Simulation summary

| Compound | Space group | Method | Calculated min. direct gap [eV] |
|---|---|---|---|
| Ge1 Hf1 S4 | No. 88 | evGW0@r²SCAN | 1.676 |